Simulation summary

formula	system	method	remark	Cu 2p3/2 relative binding energy (substrate line set to zero) [eV]	Cu 2p3/2 BE shift from the substrate line (initial-state part only) [eV]	core-hole screening contribution to the Cu 2p3/2 BE shift relative to the substrate signal [eV]
clean Cu$_{2}$O(111)	surface Cu atom (bonded to O, and to Cl of the adsorbate; 0.7 Å below the adsorbate-free surface's top heavy atom) beside reacted SiMe3Cl (split into C3H9Si (on Cu and O) and Cl (on Cu)), θ = 0.81 nm⁻²	r2SCAN ΔSCF on r2SCAN+rVV10 geometries	its lab check passed, but had no case like this; another termination may be more stable; the surface is metastable, as it has a lower form; includes a rearrangement of the slab; other products may be lower; less sure for a transition metal in a compound	0.27	-0.03	0.30